[r²SCAN] copper at a Σ5 coincidence-site-lattice symmetric tilt boundary in fcc Al, (310) plane and [001] tilt axis, at interstitial sites, 3.96 atoms nm⁻² of solute: shortest Cu-Al distance = 2.42 Å, expansion normal to the boundary, relative to the clean one = 0.39 Å
[r²SCAN] Cu substituting for Al at the Σ5 (210)[001] symmetric tilt grain boundary in L12 Al3Sc, 2.68 solute atoms per nm²: shortest Cu-Al distance = 2.42 Å, expansion normal to the boundary, relative to the clean one = -0.21 Å